Computed values

crystal & space group & system & method & remark & result \\
\hline
Cd2HgS3 & P3m1 & neutral Cd vacancy (site 2 of 2), 24-atom cell & LDA & doubtful: the moment doesn't fit the electron count, so bands are partly filled on this k-mesh & total magnetization of the cell 0.989 μB; largest atomic spin magnetic moment 0.127 μB \\
ordered SrAuP₀.₅As₀.₅ & P-6m2 & neutral missing gold atom (next to 3 As), 24-atom cell & PBEsol & doubtful & total magnetization of the cell 0.319 μB; largest atomic spin magnetic moment 0.034 μB \\
ordered Ga₀.₁₂₅Al₀.₈₇₅As₀.₅Sb₀.₅ & R3m & neutral missing arsenic atom (site 1 of 4), 48-atom cell & MGGAC & - & total magnetization of the cell 1 μB; largest atomic spin magnetic moment 0.109 μB \\
CuAlBr4 & P-42c & Zn substituting for Al, 1 in 4 & PBEsol & doubtful & total magnetization of the cell 0.999 μB \\